{"compound": "CaSrAsI", "space_group": "Pmm2", "method": "GGA-PBEsol", "lattice constant a [Å]": 4.832, "length of lattice vector b [Å]": 4.908, "lattice parameter c [Å]": 7.292, "ρ_calc [g/cm³]": 3.164, "average nearest-neighbor distance [Å]": 2.916}
{"compound": "ordered MgS0.5Se0.5", "space_group": "P-4m2", "system": "+1% (001) biaxial strain", "method": "GGA-PBEsol", "strain energy [meV atom⁻¹]": 0.632, "mean biaxial stress (tension positive) [GPa]": 0.410}